Computed values

According to ωB97M-V//ωB97X-D3(BJ), the pre-reactive complex of the abstraction BCl3 + SiCl3 → BCl2 + SiCl4 in the gas phase (spin multiplicity 2) (remark: not checked against measurements) has a ΔH_298 with respect to the isolated reactants of -17.5 kJ/mol. According to ωB97M-V//ωB97X-D3(BJ), the MoI4···SiH4 precursor complex on the gas-phase oxidative-addition pathway to MoH(SiH3)I4 (total spin 1) (remark: not checked against measurements) has a ΔH_298 with respect to the isolated reactants of -4.9 kJ/mol. According to PBE0-D3(BJ)//ωB97X-D3(BJ), the product complex of the gas-phase reaction HfI4 + SiCl(OSiH3)3 → HfClI3 + SiI(OSiH3)3 (singlet; second reactant: a molecular model of a chloride; surface modeled: silica) (remark: not checked against measurements) has a ΔH_298 with respect to the isolated reactants of -30.3 kJ/mol. At the PW6B95-D3(BJ)//ωB97X-D3(BJ) level, the pre-reactive complex for gas-phase ligand exchange between SnCl2 and Zn(C2H5)2 to form Sn(C2H5)Cl and Zn(C2H5)Cl (singlet state) (remark: not checked against measurements) shows a ΔH_298 with respect to the isolated reactants of -40.3 kJ/mol.